Computed values

4H-silicon carbide, carbon–boron defect pair (C_i–B_Si), 4H polytype, -1 charge state, Si site with 4 C neighbors at 1.88–1.89 Å by r²SCAN → mean Bader charge on 2 Si atoms at 3.1 Å from the defect centre 2.75 e, mean Bader charge on 2 Si atoms at 3.2 Å from the defect centre 2.74 e, mean Bader charge on 2 Si atoms at 3.3 Å from the defect centre 2.74 e, Bader charge on a single C atom at 3.5 Å from the defect centre -2.75 e, mean Bader charge on 2 C atoms at 4.6 Å from the defect centre -2.74 e
clean NiSi(010) (Pnma setting, b the shortest axis), surface Si atom (bonded to 4 Ni and Si, and to C of the adsorbate; level with the adsorbate-free surface's top heavy atom; one of 3 alike) beside intact adsorbed benzene, areal coverage of 0.89 per square nanometer by r²SCAN on r²SCAN+rVV10 geometries (remark: the thin slab distorts; the surface is metastable, as it has a lower form) → atoms-in-molecules (AIM) charge on Si in the ground state 0.65 e, QTAIM charge of Si in the presence of the core hole, including the hole's charge -0.20 e, spread of initial-state Si 2p3/2 binding-energy shifts over like sites (maximum minus minimum) 0.24 eV
(2×1)-reconstructed Si(100) surface with one Si–NH2 and one Si–H per dimer, all Si–NH2 on the same side of the row, surface Si atom (bonded to H and 2 Si, and to O of the adsorbate; 1.6 Å below the adsorbate-free surface's top heavy atom) beside reacted MoO2Cl2 (split into Cl2MoO (on N) and O (on Si)), areal coverage of 0.85 per square nanometer by r²SCAN on r²SCAN+rVV10 geometries (remark: other products may be lower) → atoms-in-molecules (AIM) charge on Si in the ground state 1.46 e, QTAIM charge of Si in the presence of the core hole, including the hole's charge 0.45 e
bare RuAl (110) substrate, Si atom (in C2H7NSi; bonded to H and N, and to 2 Ru and Al of the surface) of reacted SiH3(NMe2) (split into C2H7NSi (on Al and Ru) and 2 × H (on Ru)), areal coverage of 1.00 per square nanometer by r²SCAN on r²SCAN+rVV10 geometries (remark: other products may be lower) → atoms-in-molecules (AIM) charge on Si in the ground state 1.66 e, QTAIM charge of Si in the presence of the core hole, including the hole's charge 0.66 e, number of electrons gained by the adsorbate on core-hole formation from Bader analysis, which overestimates the charge transfer 1.52
MoN in Pnma, Si migration by the vacancy mechanism, on Mo's site, paired with a vacancy of Mo, axes b < c < a by r²SCAN (remark: a structure wasn't relaxed in its final electronic state) → Bader atomic charge of silicon in the transition-state configuration 2.45 e, transition-state silicon magnetic moment 0.0 Bohr magnetons, saddle-point relaxation volume -2.1 Å^3, minimum Si-N distance at the transition state 1.78 angstrom
zinc-blende SiGe in F-43m, interstitial Si, an ordered alloy, charge 0 by r²SCAN (remark: leaves out electrons in basins with no nucleus) → Bader charge on a single Si atom at 1.3 Å from the defect centre 0.04 e, Bader charge on a single Ge atom at 1.4 Å from the defect centre -0.06 e, Bader charge on a single Si atom at 1.7 Å from the defect centre -0.16 e, Bader charge on a single Ge atom at 2.8 Å from the defect centre -0.37 e, mean Bader charge on 2 Ge atoms at 3.1 Å from the defect centre -0.39 e, Bader charge on a single Si atom at 3.1 Å from the defect centre 0.35 e
alpha-quartz silicon dioxide, copper–carbon defect pair (Cu_i–C_O), net charge -1 e by r²SCAN → Bader charge on a single Si atom at 0.7 Å from the defect centre 3.11 e, Bader charge on a single O atom at 1.2 Å from the defect centre -1.59 e, Bader charge on a single O atom at 1.6 Å from the defect centre -1.64 e, Bader charge on a single O atom at 1.8 Å from the defect centre -1.64 e, Bader charge on a single O atom at 3.2 Å from the defect centre -1.45 e, Bader charge on a single O atom at 3.4 Å from the defect centre -1.63 e
β-Si3N4(0001) surface with 6.0 NH2 and 6.0 NH groups per nm², surface Si atom (bonded to 3 N, and to F of the adsorbate; 1.4 Å below the adsorbate-free surface's top heavy atom) beside reacted XeF2 (split into Xe (with no bond to the surface), F (with no bond to the surface) and F (on Si)), areal coverage of 0.67 per square nanometer by r²SCAN on r²SCAN+rVV10 geometries (remark: other products may be lower) → atoms-in-molecules (AIM) charge on Si in the ground state 3.13 e, QTAIM charge of Si in the presence of the core hole, including the hole's charge 3.14 e
bixbyite indium sesquioxide, silicon–germanium defect pair (SiIn–GeIn), charge +2, on the In site with 6 O at 2.13 to 2.23 Å, atom: Si with 4 O at 1.66 to 1.70 Å, part of the defect by r²SCAN → QTAIM atomic charge of Si in the ground state 3.19 e
BP in F-43m, Si on P's site at the coherent twin boundary on (111), a rotation twin, charge -1 by r²SCAN (VASP) → Bader charge of Si at the site nearest the fault plane 2.0 e, d_min(Si–B) at the site closest to the fault plane 2.008 angstrom, off-center displacement of Si at the site closest to the fault plane 0.00 angstrom, Q_Bader(Si), far from the fault 2.0 e, distance from Si to its nearest B neighbor in the bulk-like region far from the fault 2.007 angstrom, Si off-site displacement (far from the fault plane) 0.00 angstrom
adsorbate-free CoSi2(111) cut to expose an intact Si-Co-Si sandwich layer, surface Si atom (bonded to 3 Co and 2 Si, and to O of the adsorbate; level with the adsorbate-free surface's top heavy atom; one of 2 alike) beside intact adsorbed Si(OEt)4, areal coverage of 0.91 per square nanometer by r²SCAN on r²SCAN+rVV10 geometries → atoms-in-molecules (AIM) charge on Si in the ground state 1.06 e, QTAIM charge of Si in the presence of the core hole, including the hole's charge 0.19 e
TiAlN2 in I4_1/amd, vacancy-assisted silicon migration, ordered alloy, substitutional on the N site, paired with a N vacancy by r²SCAN → Bader charge on Si in the most stable configuration -2.14 e, magnetic moment of Si in the lowest-energy state 0.0 Bohr magnetons, ground-state relaxation volume 14.5 Å^3, shortest Si-Al distance in the lowest-energy state 2.19 angstrom, shortest Si-Ti distance in the lowest-energy state 2.28 angstrom